1. Cd7BeS6Se2 [P3m1]: r2SCAN atomic volume 24.9 Å³ per atom